First-principles data

formula, space group, system, functional, maximum directional lattice thermal conductivity at 400 K from the Boltzmann transport equation with r2SCAN [W/mK], "average lattice thermal conductivity κL at 400 K without isotope scattering (Boltzmann transport equation, r2SCAN) [W/mK]", "τ_4ph⁻¹/τ_tot⁻¹ for heat-carrying modes (r2SCAN-BTE, T = 400 K) [%]", phonon MFP at 50% of cumulative κL at 400 K from the Boltzmann transport equation with r2SCAN [nm], phononic thermal conductivity κph parallel to the crystallographic a axis at 400 K from the BTE at the r2SCAN level [W/mK], phonon thermal conductivity along b at 400 K from r²SCAN Boltzmann transport calculations [W/mK]
zincblende GaN, "F-43m, no. 216", temperature: 400, r2SCAN meta-GGA, 162.37, 212.84, 10.0, 182.2, 162.37, 162.37